Formula; System; Method; Remark; ²H QCC (C_Q) [MHz]; Quadrupolar asymmetry parameter η_Q
amorphous In-Ga-Zn oxide (In:Ga:Zn = 1:2:1); "H atom (neighbours Ga at 1.61 Å (which has 4 O); nearest O at 2.58 and 2.63 Å) at interstitial H (charge -1; as H on metal; nearest metals Ga at 1.6 Å, Ga at 2.7 Å, Zn at 2.7 Å, Zn at 3.0 Å and Zn at 3.3 Å)"; HSE06 on r2SCAN geometries; "such values missed their lab check, which had only other elements; a learned potential made the glass; usually not the lowest form at this charge"; 0.063; 0.05
amorphous In-Ga-Zn oxide (In:Ga:Zn = 2:1:2); "H atom (neighbours In at 1.81 Å (which has 4 O), Zn at 1.90 Å (4 O); nearest O at 2.53 and 2.61 Å) at interstitial H (charge -1; as H on metal; nearest metals In at 1.8 Å, Zn at 1.9 Å, Ga at 2.7 Å, Zn at 2.8 Å and In at 3.6 Å)"; LAK on r2SCAN geometries; "such values missed their lab check, which had only other elements; a learned potential made the glass; usually not the lowest form at this charge; includes a lasting rearrangement of the glass"; 0.051; 0.29
Ga-Zn-O in the amorphous phase (Ga:Zn at. ratio 5:1); "H atom (of a hydroxyl; nearest O at 0.967 and 2.42 Å; its O has Ga at 2.01 Å (which has 5 O), Ga at 2.11 Å (5 O), Zn at 2.19 Å (4 O)) at interstitial H (charge -1; as a hydroxyl; nearest metals Ga at 2.5 Å, Zn at 2.6 Å, Ga at 2.7 Å, Zn at 2.8 Å and Ga at 3.0 Å)"; LAK on r2SCAN geometries; "such values missed their lab check, which had only other elements; a learned potential made the glass; metals trap two of the electrons"; 0.296; 0.01
amorphous indium gallium zinc oxide with an atomic ratio of In:Ga:Zn = 2:1:3; "H atom (neighbours Zn at 1.72 Å (which has 4 O), Zn at 1.81 Å (4 O); nearest O at 2.57 and 2.65 Å; H at 1.59 Å) at two interstitial H from a split H2 (charge 0; as one H on metal and a hydroxyl; the metals nearest to either H are Zn at 1.7 Å, Zn at 1.8 Å, Zn at 2.2 Å, In at 2.6 Å and In at 2.8 Å)"; HSE06 on r2SCAN geometries; "such values missed their lab check, which had only other elements; a learned potential made the glass"; 0.049; 0.35
Ga-Zn-O in the amorphous phase (Ga:Zn at. ratio 1:1); "H atom (of a hydroxyl; nearest O at 0.975 and 1.87 Å; its O has Zn at 1.94 Å (which has 4 O), Zn at 2.05 Å (6 O)) at interstitial H (charge -1; as a hydroxyl; nearest metals Zn at 2.2 Å, Zn at 2.5 Å, Ga at 2.7 Å, Ga at 2.8 Å and Ga at 3.0 Å)"; LAK on r2SCAN geometries; "such values missed their lab check, which had only other elements; a learned potential made the glass; metals trap two of the electrons"; 0.267; 0.03
amorphous indium gallium zinc oxide with an atomic ratio of In:Ga:Zn = 1:1:2; "H atom (neighbours Zn at 1.69 Å (which has 3 O), Zn at 1.72 Å (3 O); nearest O at 2.60 and 2.84 Å) at an O vacancy holding one H (charge +1; as H on metal; the missing O was bonded to 1 Ga and 3 Zn; nearest metals Zn at 1.8 Å, Zn at 1.8 Å, Zn at 2.2 Å, Ga at 2.7 Å and Zn at 3.3 Å)"; HSE06 on r2SCAN geometries; "such values missed their lab check, which had only other elements; a learned potential made the glass"; 0.057; 0.40
amorphous In-Ga-Zn oxide (In:Ga:Zn = 1:3:6); "H atom (neighbours Zn at 1.66 Å (which has 3 O), Zn at 1.68 Å (3 O); nearest O at 2.78 and 2.96 Å) at an O vacancy holding one H (charge +1; as H on metal; the missing O was bonded to 4 Zn; nearest metals Zn at 2.0 Å, Zn at 2.0 Å, Zn at 2.9 Å, Zn at 2.9 Å and Zn at 3.3 Å)"; r²SCAN; "such values missed their lab check, which had only other elements; a learned potential made the glass"; 0.048; 0.89
In-Zn-O in the amorphous phase (In:Zn at. ratio 5:1); "H atom (neighbours In at 1.89 Å (which has 5 O), In at 1.98 Å (5 O), In at 2.00 Å (5 O); nearest O at 2.39 and 2.39 Å) at an O vacancy with one H 4.1 Å away (charge +1; as H on metal; the missing O was bonded to 4 In; the metals nearest to the vacant site are In at 2.2 Å, In at 2.3 Å, In at 2.5 Å, In at 2.7 Å and Zn at 2.9 Å)"; r²SCAN; "such values missed their lab check, which had only other elements; a learned potential made the glass"; -0.043; 0.41
Ga-Zn-O in the amorphous phase (Ga:Zn at. ratio 1:2); "H atom (neighbours Ga at 1.58 Å (which has 3 O), Zn at 2.12 Å (3 O); nearest O at 2.56 and 2.56 Å) at an O vacancy holding one H (charge +1; as H on metal; the missing O was bonded to 1 Ga and 3 Zn; nearest metals Ga at 1.7 Å, Zn at 2.2 Å, Zn at 2.3 Å, Zn at 2.6 Å and Zn at 3.4 Å)"; HSE06 on r2SCAN geometries; "such values missed their lab check, which had only other elements; a learned potential made the glass"; 0.070; 0.14
amorphous indium gallium zinc oxide with an atomic ratio of In:Ga:Zn = 2:3:1; "H atom (neighbours Ga at 1.53 Å (which has 3 O); nearest O at 2.59 and 2.81 Å) at an O vacancy with one H 2.5 Å away (charge -1; as H on metal; the missing O was bonded to 2 Ga and 1 Zn; the metals nearest to the vacant site are Ga at 1.4 Å, Zn at 1.6 Å, Ga at 2.9 Å, Ga at 3.4 Å and Zn at 3.4 Å)"; LAK on r2SCAN geometries; "such values missed their lab check, which had only other elements; a learned potential made the glass; metals trap two of the electrons, and in HSE06 such forms are almost never as stable as charge +1"; 0.086; 0.04
In-Zn-O in the amorphous phase (In:Zn at. ratio 1:1); "H atom (neighbours Zn at 1.77 Å (which has 3 O), In at 2.00 Å (5 O); nearest O at 2.85 and 2.88 Å) at an O vacancy holding one H (charge +1; as H on metal; the missing O was bonded to 1 In and 3 Zn; nearest metals Zn at 2.0 Å, In at 2.2 Å, Zn at 2.3 Å, In at 3.0 Å and Zn at 3.1 Å)"; HSE06 on r2SCAN geometries; "such values missed their lab check, which had only other elements; a learned potential made the glass; includes a lasting rearrangement of the glass"; 0.040; 0.45
amorphous InGaZnO4; "H atom (neighbours Zn at 1.62 Å (which has 4 O), Zn at 1.70 Å (2 O); nearest O at 2.63 and 2.67 Å) at an O vacancy with one H 2.1 Å away (charge -1; as H on metal; the missing O was bonded to 1 Ga and 2 Zn; the metals nearest to the vacant site are Zn at 1.4 Å, Ga at 1.6 Å, Zn at 2.8 Å, Zn at 3.4 Å and Zn at 3.6 Å)"; LAK on r2SCAN geometries; "such values missed their lab check, which had only other elements; a learned potential made the glass; metals trap two of the electrons, and in HSE06 such forms are almost never as stable as charge +1"; 0.081; 0.20